[optB88-vdW//rev-vdW-DF2] the reaction Si2H6* → 2 SiH3* on Mo(321) precovered with 6.3 I per nm², 1.11 nm² cell (remark: not checked against measurements; the layer rearranges into a higher form than its reference, and a lower one may exist; an adsorbate has partly split; an adsorbed state may be short-lived; it may split as it lands): reaction energy for separately adsorbed reactants and products = -1.48 eV
[r2SCAN+rVV10] clean (101)-oriented anatase-type TiO2 surface, surface Ti atom (bonded to H and 5 O; 0.7 Å below the adsorbate-free surface's top heavy atom) beside the adsorbed product of the step SiH3* → SiH2* + H* (earlier: SiH3(NiPr2) dissociates at its bond to NiPr2), coverage 0.86 × 10¹⁴ cm⁻² (remark: the product may have lower forms): Ti-H bond distance = 1.70 Å, smallest bonded Ti–O distance = 1.92 Å, longest Ti–O bond length = 2.14 Å
[r²SCAN] alpha-quartz SiO2 (P3221), Ge on Si's site next to a vacancy of O, net spin 1 μB at charge -1 and 0 μB at charge -2 (remark: the same atoms are lower as another defect; this method missed its lab check): (−1/−2) CTL above the VBM = 6.42 eV, (−1/−2) CTL below the CBM = 0.18 eV
[HSE06 ΔSCF on r2SCAN+rVV10 geometries] bare monoclinic HfO2(-111), F atom (bonded to B, and to Hf of the surface; one of 2 alike) of intact adsorbed BF3, coverage 0.76 per nm² (remark: not checked against measurements): F 1s binding energy shift relative to F bonded to B in gas-phase BF3 = -3.46 eV